Simulation summary

| Crystal | Space group | System | Method | Remark | Result |
|---|---|---|---|---|---|
| Ru(0001) surface with a 1/4 ML p(2×2) oxygen adlayer in hcp hollow sites | - | C atom (bonded to 2 H, N and C; C-N 1.48 Å, C-C 1.54 Å) of intact adsorbed trimethyl(pyrrolidino)silane, coverage 0.99 per nm² | RPBE ΔSCF on r2SCAN+rVV10 geometries | not checked against measurements; the hole is probably overscreened in this small cell | core-level C 1s binding-energy shift (relative to C bonded to 2 H, N and C in gaseous SiMe3(NC4H8), after adding the adsorbate-free surface's work function) -0.41 eV |
| diamond cubic Si | Fd$\bar{3}$m, cubic | Cr$_{\mathrm{i}}$, charge +1, spin 5/2, about Td symmetry, nucleus: Cr with 10 Si at 2.47 to 2.76 Å, part of the defect and with the most spin | r2SCAN on HSE06 geometries | not checked against measurements | eQV_zz/h at the ⁵³Cr nucleus 0.00 MHz |
| LaPd3S4 | Pm-3n | r2SCAN structure | PBEsol + Boltzmann transport with a constant mean free path | not checked against measurements | transverse orbital magnetoresistance ratio averaged over three axes for field times mean free path of 100 T nm 2.9 %; transverse orbital magnetoresistance ratio averaged over three axes for field times mean free path of 1000 T nm 66 %; longitudinal orbital MR (three-axis average, field × mean free path = 100 T nm) 1.6 %; longitudinal orbital MR (three-axis average, field × mean free path = 1000 T nm) 19 % |
| dissociation of surface-bound cyclo[CH$_2$CH$_2$CH$_2$CH$_2$CH] into cyclo[CH$_2$CH$_2$CH$_2$CHCH]* and H* on RuAl(100) terminated by Al | - | - | optB88-vdW//rev-vdW-DF2 | the same calculation in rev-vdW-DF2 missed its lab check | reaction barrier measured from the adsorbed reactant 1.04 eV |
| isolated neutral Nb–Hf atom pair | - | lowest electronic state found, relative to the separate atoms | scalar-relativistic r2SCAN | not checked against measurements | interaction potential at an internuclear distance of 0.8 Å 586.6 eV; interaction potential at an internuclear distance of 0.9 Å 351.3 eV; interaction potential at an internuclear distance of 1 Å 211.8 eV |
| gaseous OsO3⁻ | - | doublet, anion of: osmium trioxide | ωB97X-D3(BJ) | - | harm. freq. (mode 1/6, ascending) 143 cm^-1; harm. freq. (mode 2/6, ascending) 199 cm^-1; harm. freq. (mode 3/6, ascending) 299 cm^-1; harm. freq. (mode 4/6, ascending) 866 cm^-1; harm. freq. (mode 5/6, ascending) 907 cm^-1; harm. freq. (mode 6/6, ascending) 1017 cm^-1 |
| TiO$_2$:Al (rutile, 2 Al_Ti + 1 V_O in 16 f.u.) | - | lowest arrangement found, (110) film at +2% biaxial strain, space group Cm, the ideal rutile cell's axes a ≤ b | DFT-PBEsol | not checked against measurements; the rutile cell can't hold a distortion that may lower it; for one orientation of the dopants; undoped rutile TiO2 comes out much too soft; includes local shifts around the defects | average polar displacement of Ti along a 0.036 Å; average polar shift of Ti in the b direction 0.036 Å; average Ti polar off-centering along c 0.074 Å |
| amorphous indium gallium zinc oxide with an atomic ratio of In:Ga:Zn = 3:1:2 | - | In atom (with a share of the trapped electrons; neighbours O at 2.06, 2.15 and 2.16 Å; nearest metal In at 2.87 Å; 1.28 Å from the defect) at an O vacancy holding one H (charge -1; as H on metal; the missing O was bonded to 2 In and 2 Zn; nearest metals In at 1.3 Å, In at 1.7 Å, In at 2.8 Å, Zn at 3.8 Å and Ga at 3.8 Å) | LAK ΔSCF on r2SCAN geometries | not checked against measurements; a learned potential made the glass; metals trap two of the electrons, and in HSE06 such forms are almost never as stable as charge +1; without the cell's charged background, about 0.2 eV higher per unit of positive charge | XPS chemical shift ΔE$_b$ of the In 3d level relative to its mean in the defect-free film -0.55 eV |
| bare AlN(10-10) | - | C atom (bonded to 2 H and C, and to Al of the surface) of intact adsorbed C2H4, coverage 1.08 per nm² | PBEsol ΔSCF on r2SCAN+rVV10 geometries | its lab check passed, but had no case like this | C 1s XPS peak position on a binding-energy scale zeroed at the adsorbate-free surface's vacuum level and calibrated with one measured line 288.06 eV |
| HfZrO4 | P-1 | P on Zr's site, an ordered alloy | DFT (r2SCAN) | - | net atomic charge of P from Bader analysis, defect charge state +1 3.84 e; net atomic charge of P from Bader analysis, defect charge state -1 2.32 e |
| midpoint of the 1/6[11$\bar{2}$](111) slip path in a random fcc Al$_{0.667}$Zn$_{0.333}$ alloy | - | without segregation | DFT (r2SCAN) | rough | dilation normal to the fault plane 0.09 Å |
| InP (F-43m) with Mg replacing 3.12% of the In atoms (6.1×10²⁰ cm⁻³) | - | periodic array of neutral dopants, at the undoped r2SCAN+rVV10 lattice, no spin-orbit coupling | HSE06 on r2SCAN geometries | not checked against measurements | E$_V$ − E$_F$ 0.178 eV; depth of E$_F$ below the CB edge 1.601 eV |
| third intermediate in the aqueous cleavage of the Nb-N bond of NbO(OH)2-NHNbO(OH)2 (a cluster model of the oxidised surface of a nitride of Nb) by H3PO4 | - | 3 further explicit waters, etchant at 1 mol/L, a path on which the metal first binds the new group; at this point: with the bond whole and a new group other than water on the metal | ωB97M-V/SMD//B3LYP-D4 | - | Nb-N Wiberg bond order (bond to the leaving group) 0.23; central Nb atomic charge (IAO) 1.82 e; IAO charge on the leaving N -0.97 e |
| aqueous oxidation of the Si-H bond of Si(OSiH3)3-H (a cluster model of silicon's native oxide) by HO2⁻ | - | 3 further explicit waters, etchant at 1 mol/L, multistep oxidation | DLPNO-CCSD(T)/CBS//B3LYP-D4 plus ωB97M-V/SMD solvation | this method missed its lab check | relative Gibbs energy of the pre-reactive complex (25 °C, separated reactants as zero) 29.9 kJ mol⁻¹; ΔG of TS1 for Si-O bond formation at 25 °C with respect to the separate reactants 35.2 kJ mol⁻¹; G(adduct intermediate) − G(separated reactants) at 25 °C 4.7 kJ mol⁻¹; free energy of the second transition state (H–O bond forming, Si–H and O–O bonds breaking, hydrogen transfer) with respect to the isolated reactants at 25 °C 53.5 kJ mol⁻¹; free energy of the product complex with respect to the isolated reactants at 25 °C -468.9 kJ mol⁻¹ |
| a-InGaO (In:Ga = 2:1) | - | O atom (neighbours In at 2.13 Å (which has 6 O), In at 2.16 Å (6 O), In at 2.17 Å (6 O), In at 2.35 Å (6 O); 2.87 Å from the defect) at interstitial H (charge -1; as H on metal; nearest metals In at 1.8 Å, In at 2.2 Å, In at 2.5 Å, In at 3.0 Å and In at 3.2 Å) | LAK on r2SCAN geometries | such values missed their lab check; a learned potential made the glass; usually not the lowest form at this charge; includes a lasting rearrangement of the glass | ¹⁷O QCC (C_Q) 2.19 MHz; electric field gradient asymmetry parameter 0.86 |
| amorphous indium gallium zinc oxide with an atomic ratio of In:Ga:Zn = 4:1:1 | - | O atom (bonded to 2 In, 1 Ga and 1 Zn at 1.88 to 2.33 Å), defect-free, quenched sample 1 | LAK on r2SCAN geometries | such values missed their lab check; a learned potential made the glass | ¹⁷O QCC (C_Q) 3.69 MHz |
| elementary step Al(C2H5)3I* + TiI3* → Al(C2H5)2I* + Ti(C2H5)I3* on Al-terminated Al3Ti(110) | - | - | RPBE//rev-vdW-DF2 | this method puts whole depositions too far uphill | reaction energy with each species adsorbed separately -0.03 eV |
| perovskite-type BaTiO$_3$ in which calcium replaces 6 of the barium atoms in 8 formula units | - | one quasi-random cell, stress-free, space group P42mc, pseudocubic axes a ≤ b ≤ c | r2SCAN+rVV10 | not checked against measurements; the perovskite cell's tilts and polarity may come from its cation order; the cell is polar, so this may be a frozen ferroelectric's response; includes local shifts around the defects | ionic contribution to the polarization based on formal charges 29.6 μC/cm² |
| initially bare CoSi2(111), ending in a Si-Co-Si trilayer, after adsorbing 16.4 F per nm² | - | 1.10 nm² cell | r2SCAN+rVV10 | a rebuilt layer, which a real surface needn't reach; r2SCAN+rVV10's magnetism here may be an artefact | initial mean Bader charge of surface Co later bonded to 2 added F -1.03 e; mean net atomic charge (Bader) after modification, surface Co with 2 added F neighbors -0.36 e; initial mean bond distance to back-bonded Si neighbours, intact bonds, for surface Co that takes up 2 added F 2.292 Å; mean Co–Si back-bond length after modification, intact back bonds of surface Co bonded to 2 added F 2.270 Å |
| Y_Hf–V_O pair at the 180° domain wall lying in the (110) plane of the polar o-phase (Pca2₁) of Hf$_{0.5}$Zr$_{0.5}$O$_2$ | - | with the tetragonal pattern reversed and the polar layers in register, cations ordered in planes that alternate along c, charge +1, defect at (0, 0, 0) and (0.25, -0.25, -0.25) of the non-polar parent's cell, 3-fold O site, one defect per 74 Å² of wall, wall moving with oxygen crossing the cation plane | r2SCAN on r2SCAN+rVV10 geometries | not checked against measurements; the defect changes its form as the wall passes; a layer can be half reversed, so the wall's places are only nominal; the wall slides freely from some places; depends on the cell's width; uncorrected for its images' field, which can attract the wall | overall migration barrier of the domain wall past the defect in the easier direction 1.082 eV; overall energy barrier for the domain wall to pass the defect, harder direction 1.341 eV |
| TiN | Fm$\bar{3}$m, cubic | triangular-microfaceted close-packed step (B step) between N-terminated (111) terraces, unreconstructed, one layer high, from the vicinal (331) surface with terraces 6.0 Å wide, lowest-energy edge termination in PBEsol at midway chemical potentials, whose least coordinated atom is N with 3 neighbours, with 0.67 fewer N atoms per period than the crystal and its terraces would have | DFT-PBEsol | such dipoles came out smaller than the few measured ones | dipole moment per step-edge period μ$_{step}$ (positive for a work function decrease) 1.435 D |
| NbC | Fm$\bar{3}$m, cubic | W diffusion via vacancies, on Nb's site, paired with a vacancy of Nb | HSE06 on r2SCAN geometries | not checked against measurements; a hybrid on so coarse a k-mesh is unreliable in a metal; activation energies built on it missed their lab check | 3D migration barrier 4.61 eV |
| methylated a-SiO$_2$ (SiOCH model) with 2.8 Si-CH$_3$ and 1.4 OH per nm² | - | reaction O-H* + Ru(dmbd)(CO)3 → O-Ru(CO)3(dmbd·H)* (Ru(dmbd)(CO)3 = tricarbonyl(2,3-dimethylbutadiene)ruthenium) at a full inhibitor layer of bis(dimethylamino)dimethylsilane (bound by SiMe2(NMe2)2 + H* → SiC4H12N* + C2H7N; 0.7 per nm²), 1.45 nm² cell, gas at 10 Pa | transition-state theory on r2SCAN+rVV10 | not checked against measurements; one patch of a glass that a learned potential made; the product can fall back, so it assumes a further step that takes 1 s; the slab may have a lower form; with estimated vibrations | log10 of the net rate per site in s⁻¹ at 150 °C, ignoring competing reactions -38.6; log10 of the net rate per site in s⁻¹ at 250 °C, ignoring competing reactions -34.2; log10 of the net rate per site in s⁻¹ at 350 °C, ignoring competing reactions -31.1 |
| abstraction reaction TiCl$_4$ + H → TiCl$_3$ + HCl in the gas phase | - | - | ωB97X-D3(BJ) | - | charge on Ti in the first product from Hirshfeld population analysis 0.49 e; length of the new hydrogen–chlorine bond in the second reaction product 1.28 Å; second-product Mayer bond order for the newly created H–Cl bond 0.99 |